We ran r2SCAN+rVV10 on a normal As–As bond in the vicinity of the GaAs(001)/Al2O3 interface (GaAs with As termination) (1.5 Å into the GaAs from interface 2, the lower As-terminated (001) face of GaAs against Al2O3, total charge 0, reaction: As-As + H2O → As-OH + H-As) (remark: one path at one site in one model; may include a change elsewhere in the stack; more than one step, with one saddle converged; not checked against measurements) and found that its transition-state energy, E_TS, with the bare neutral site and H2O in the gas phase as the energy zero is 1.09 eV.
When an intact Si–N bond near the interface between Si3N4 and Si(001) (1.8 Å into the amorphous Si3N4 from interface 1, total charge 0, reaction: among the atoms of Si-N + H2O, a step that breaks Si-N and O-H and forms Si-O and N-H) is calculated with r2SCAN+rVV10 (remark: one path at one site in one model; a more direct path may be much lower; not checked against measurements), the transition-state energy, E_TS, with the bare neutral site and H2O in the gas phase as the energy zero is 1.26 eV.
When a regular Si-N bond near the nitridated SiO2/4H-SiC interface on either polar face of 4H-SiC (1.2 Å into the 4H-SiC from interface 2, the C face, (000-1), of 4H-SiC against nitrided SiO2, total charge 0, reaction: among the atoms of Si-N + H2O, a step that breaks O-H and forms N-H and Si-O) is calculated with r2SCAN+rVV10 (remark: one path at one site in one model; a more direct path may be much lower; not checked against measurements), the transition-state energy, E_TS, with the bare neutral site and H2O in the gas phase as the energy zero is 1.13 eV.